First-principles data

Q: What does HSE12 give for AuBiTe (space group C2/c)?
A: The theoretical band gap is 0.66 eV.